Computed values

[GGA-PBEsol] double perovskite Ca2CoWO6, neutral W vacancy, 40-atom supercell, elemental reference states (remark: doubtful): E_f = 7.06 eV
[BEEF-vdW] In4P3As, film, in (11-20) orientation,, ≈10-Å-thick layer, film plane {110} in the underlying cubic frame: electron affinity (EA) = 4.32 eV
[SevenNet-0 (machine-learned potential)] Al6N3P2As (Pm), Sn at the As position, on 1 of 4 sublattice sites: substitution energy E_sub = 1.73 eV
[LDA] NaBiZr2O6 (R3), S at the O position (4-fold site), on 1 of 18 sublattice sites (remark: doubtful: it includes the strain energy of another functional's geometry): substitution energy E_sub = 3.27 eV
[HSE] BaZn2Si2 (I4/mmm), (100)-oriented surface, 4.4 Å thin film: WF = 2.88 eV
[HISS] BaZn2Sb2 (I4/mmm), Si at the Sb position, on 1 of 10 sublattice sites: DOS within ~0.4 eV of EF = 0.211 states/eV per atom
[PET-MAD-S 1.6 (machine-learned potential)] Mg4PtSi2 (R-3m), (11-20) surface, 6.6 Å film: surface energy = 1.01 J m-2
[LDA (VWN)] GeSe (R-3m), sheet, 1 layer: CBM effective mass = 0.30 m_0
[GGA-PBEsol] beta-LiAlH4, (001)-oriented surface, 5.2 Å thin film: surface energy = 0.24 J m-2
[r²SCAN] Sc6PtSe2 (P-62m), (10-10)-oriented surface, 19.4 Å thin film: DOS within ~0.2 eV of EF = 1.022 states/eV per atom
[HSE12] Mo6MnTe6 (C2/m) (remark: not the ground state): maximum local spin moment = 4.608 μ_B
[SCAN] rutile IrO2, Cd at the Ir position, on 1 of 8 sublattice sites (remark: doubtful: it includes the strain energy of another functional's geometry): substitution energy E_sub = 0.90 eV
[r2SCAN+SOC] Rh4PtGa5 (P4/mmm), (101)-oriented surface, 8.6 Å thin film (remark: doubtful: it includes the strain energy of another functional's geometry): surface energy = 1.90 J m-2
[LDA] Ag2CdGeS4 (Pmn21), Sn at the Ge position, on 1 of 4 sublattice sites (remark: doubtful: it includes the strain energy of another functional's geometry): substitution energy E_sub = 0.00 eV
[TPSS] BaLaSi2 (Cmcm) (remark: doubtful: it includes the strain energy of another functional's geometry): E_f = -0.65 eV per atom
[r²SCAN] CV2 (Pbcn), (001) surface, 10.0 Å film: DOS within ~0.2 eV of EF = 0.448 states/eV per atom
[r²SCAN] Pb4Cd2Sn2AsTe7 (P1), close dopant pair (remark: doubtful: it includes the strain energy of another functional's geometry): pair interaction energy (negative = attractive) = 0.096 eV
[HSE] Sc2SbTe (P4/mmm), S at the Te position, on 1 of 8 sublattice sites (remark: doubtful): DOS within ~0.4 eV of EF = 0.354 states/eV per atom
[r²SCAN] ScInN2 (P3m1), (11-20)-oriented surface, 5.3 Å thin film: electron affinity (EA) = 3.47 eV
[HSE] Fe5Co3Pt2 (P4/mmm): DOS within ~0.2 eV of EF = 0.258 states/eV per atom, spin polarization near the Fermi level = -25.44 %, maximum local spin moment = 3.453 μ_B
[LDA] Sb2SSeTe (Cm), 2D form, 2-layer (remark: doubtful): electron affinity (EA) = 5.41 eV
[r²SCAN] Sc3AsTe2 (C2/c): minimum distance between any two atoms = 2.694 Å
[SevenNet-0 (machine-learned potential)] Ta3Ir5 (Cmmm), neutral Ta vacancy (next to 10 Ir and 2 Ta), 32-atom cell, Ir-rich: E_f = 0.82 eV
[SOGGA] PtCu6 (I4/mmm), neutral C interstitial, 35-atom cell: DOS within ~0.4 eV of EF = 0.306 states/eV per atom
[HSE] Hf3GaN (Cmcm): DOS within ~0.4 eV of EF = 0.388 states/eV per atom
[mBEEF] CaCO3 (P-1), (001)-oriented surface, 6.2 Å thin film: theoretical lowest direct bandgap = 5.206 eV
[PBE0] ZnAu2F8 (P21/c), Ag at the Zn position, on 1 of 4 sublattice sites: theoretical ε(lowest unoccupied) − ε(highest occupied) = 3.022 eV, total magnetization of the cell = 1 μ_B, maximum local spin moment = 0.664 μ_B
[HSE] NaO2Cl (C2/c): minimum distance between any two atoms = 1.559 Å
[SevenNet-l3i5 (machine-learned potential)] AgSbO3 (C2/m), neutral H interstitial, 30-atom cell, from the pure elements: E_f = -0.15 eV
[LDA] AuAsTe (Cm), (010)-oriented surface, 10.0 Å thin film (remark: doubtful: it includes the strain energy of another functional's geometry): surface energy = 0.94 J m-2
[SevenNet-0 (machine-learned potential)] Rh2CuAl (Fm-3m), Mn at the Cu position, on 1 of 8 sublattice sites: substitution energy E_sub = -0.51 eV
[vdW-DF-C09] LiIO3 (P63), (10-10)-oriented surface, 18.7 Å thin film (remark: doubtful: it includes the strain energy of another functional's geometry): surface energy = 0.90 J m-2